We ran r²SCAN on Hg substituting for Ga in SrPtGa in P-6m2 (1 in 8) and found that its lattice parameter a is 4.386 Å, its length of lattice vector c is 4.384 Å, its average nearest-neighbor distance at the 3-coordinate dopant site is 2.743 Å and its lattice volume change on a per-atom basis is 0.286 %.

We ran PBEsol on Ni3CoB4 in Cm and found that its enthalpy of formation is -0.34 eV/atom.

When an ultrathin sheet of ordered GaTe0.5S0.5 in P63mc (4L) is calculated with LDA (remark: doubtful), the E_vac − E_CBM is 4.12 eV.

We ran r²SCAN on Zr substituting for Sr in SrSb2 in P21/m (1 in 8) (remark: doubtful: it includes the strain energy of another functional's geometry) and found that its substitution energy E_sub is 1.82 eV.

We ran PBEsol on a neutral Fe-on-Al antisite (next to 10 Fe) in Fe10GaAl5 in C2 (32-atom cell) and found that its electronic density of states near the Fermi level (within about 0.4 eV) is 0.790 states/eV per atom, its electron spin polarization in an energy window around EF is -28.65 %, its total magnetization of the cell is 41.42 μ_B and its max. atomic spin moment ms is 2.357 μ_B.

When the (010) surface of NaO2Br in P21/c (17.0 Å film) is calculated with PBEsol, the E_vac − E_CBM is 2.89 eV.

We ran r²SCAN on substitutional Rb on the Ba site (RbBa) in RuLaMgBaO6 in I-4 (1 out of 4) (remark: not the ground state) and found that its substitution energy E_sub is 4.57 eV.

When Os2Mo2V3Ta in Pn-3m is calculated with r²SCAN, the enthalpy of formation is -0.35 eV/atom.

When LuYO3 in R3c is calculated with SevenNet-0+D3(BJ) (machine-learned potential), the enthalpy of formation is -3.71 eV/atom.

When a neutral B interstitial in Hf2CrN3 in Immm (30-atom cell) is calculated with PBEsol, the electronic density of states near the Fermi level (within about 0.4 eV) is 0.332 states/eV per atom, the electron spin polarization in an energy window around EF is -13.70 %, the total magnetization of the cell is 8.073 μ_B and the max. atomic spin moment ms is 2.240 μ_B.

We ran PBEsol on the (001) surface of HfZr4C4 in I4/m (9.3 Å film) and found that its surface energy σ is 1.84 J m⁻².

We ran HSE06 on the Al3PdRh2Hf3(10-10) surface in P-62m (slab thickness = 6.2 Å) and found that its electronic density of states near the Fermi level (within about 0.2 eV) is 0.741 states/eV per atom.

When substitutional S on the N site (SN) in Zn3Ti3N in Fd-3m (1 out of 4) is calculated with MS-B86bl (remark: doubtful: it includes the strain energy of another functional's geometry), the substitution energy E_sub is 0.98 eV.

We ran r²SCAN on Bi3Ba4Li4Sb in I4mm and found that its enthalpy of formation is -1.07 eV/atom.

We ran SevenNet-0 (machine-learned potential) on Bi2Ca3Sr2O2 in P-4m2 and found that its enthalpy of formation is -1.77 eV/atom.

When a neutral Co vacancy in FeCo2Ga4 in I4/mmm (28-atom cell, from the pure elements) is calculated with r²SCAN (remark: doubtful), the energy of formation is -0.12 eV.

We ran HLE17 on the SnInBr3(11-20) surface in R-3 (slab thickness = 7.8 Å) and found that its VBM depth below vacuum is 6.84 eV.

When AlTiN2 in R-3m is calculated with MACE-MPA-0 (machine-learned potential), the enthalpy of formation is -1.41 eV/atom.

We ran HISS on the ZnHgSeTe(11-20) surface in P3m1 (slab thickness = 8.6 Å) and found that its calculated minimum direct band gap is 2.061 eV.

When a neutral H interstitial in Hf6CN in P-31c (32-atom cell) is calculated with vdW-DF3-opt2, the electronic density of states near the Fermi level (within about 0.4 eV) is 0.704 states/eV per atom.

When a neutral C vacancy (VC) (next to 1 Mo, 2 Ti and 3 Zr) in MoTiZr2C4 in C2/m (32 atoms/cell) is calculated with r2SCAN+SOC, the electronic density of states near the Fermi level (within about 0.4 eV) is 0.291 states/eV per atom.

When neutral Zn on the Na site (ZnNa) in post-perovskite ZnNaF3 in Cmcm (30 atoms/cell) is calculated with r²SCAN, the total magnetization of the cell is 0.926 μ_B and the max. atomic spin moment ms is 0.353 μ_B.

We ran PET-OMat-S (machine-learned potential) on Pd3C in R-3c and found that its enthalpy of formation is 0.14 eV/atom.

We ran GAM on the Al2Ru3Ti(101) surface in P4/mmm (slab thickness = 11.4 Å) (remark: doubtful: it includes the strain energy of another functional's geometry) and found that its surface energy σ is 3.08 J m⁻².

When the ScRbS2(11-20) surface in R-3m (slab thickness = 7.6 Å) is calculated with WC, the E_vac − E_CBM is 2.12 eV.

When the anti-K2NiF4-type K4OBr2(100) surface (slab thickness = 12.8 Å) is calculated with vdW-DF2, the calculated minimum direct band gap is 0.526 eV.

We ran HSE12s on As substituting for P (9-fold site) in Mn3Ru3ZnP4 in P-6m2 (1 in 12) and found that its total magnetization of the cell is 38.33 μ_B and its max. atomic spin moment ms is 4.082 μ_B.

When neutral Zn on the Fe site (ZnFe) in Zn3FeY4 in P4/mmm (32 atoms/cell) is calculated with r2SCAN+rVV10, the electronic density of states near the Fermi level (within about 0.4 eV) is 0.782 states/eV per atom, the electron spin polarization in an energy window around EF is -13.66 % and the max. atomic spin moment ms is 2.714 μ_B.

We ran HSE06 on the CrV5(100) surface in Cmmm (slab thickness = 6.2 Å) (remark: doubtful: it includes the strain energy of another functional's geometry) and found that its surface energy σ is 3.05 J m⁻².

When the Mo4W3Ta4(110) surface in C2/m (slab thickness = 8.9 Å) is calculated with PBEsol, the calculated bandgap is 0.00 eV.

We ran r²SCAN on CoAuF6 in P-1 and found that its magnetic moment is 0.50 μ_B/atom.

We ran HSE06 on substitutional Cd on the Zn site (CdZn) (6-fold site) in Zn2Sr in P63/mmc (1 out of 24) and found that its substitution energy E_sub is -0.14 eV.